First-principles data

| crystal | symmetry | theory | excess enthalpy over a mechanical mixture of R3m HfTeHI and R3m HfSeHI [meV per atom] |
|---|---|---|---|
| Hf2TeSeH2I2 | Pm | r2SCAN+D3(BJ) | 2.878 |